a-InGaZnO4 (cooling rate 3 K/ps), In atom (neighbours O at 2.03, 2.09, 2.20, 2.24 and 2.34 Å; nearest metal Zn at 2.88 Å; 2.65 Å from the defect) at interstitial H (charge +1; as a hydroxyl; nearest metals Zn at 2.5 Å, Zn at 2.6 Å, In at 2.7 Å, Zn at 2.9 Å and Zn at 3.0 Å) by r²SCAN ΔSCF (remark: not checked against measurements; a learned potential made the glass; without the cell's charged background, about 0.2 eV higher per unit of positive charge) → In 3d XPS binding energy shift vs. the mean over In atoms in the defect-free film 0.62 eV